{"compound": "Nb4Ti3BaO17", "space_group": "Cmcm", "system": "Ag in an interstitial position", "method": "DFT (r2SCAN)", "volume that one added Ag atom takes up [Å³]": 6.9, "change of the cell's net moment with one Ag atom added [μB]": 0.97}
{"compound": "beta-Ga2Se3", "space_group": "Cc", "system": "interstitial Ag", "method": "DFT (r2SCAN)", "volume that one added Ag atom takes up [Å³]": 36.7, "change of the cell's net moment with one Ag atom added [μB]": 0.00}
{"compound": "Mg2As2O7·2H2O", "space_group": "P21/c", "system": "interstitial Ag", "method": "DFT (r2SCAN)", "volume that one added Ag atom takes up [Å³]": 11.2, "change of the cell's net moment with one Ag atom added [μB]": 0.00}
{"compound": "CoSb2-type IrN2", "system": "Ag in an interstitial position", "method": "DFT (r2SCAN)", "volume that one added Ag atom takes up [Å³]": 23.1, "change of the cell's net moment with one Ag atom added [μB]": 0.85}